Computed values

(2 1 0) Zn2SeS surface [Pna21, orthorhombic] by r²SCAN -> surface energy γ 0.43 J m-2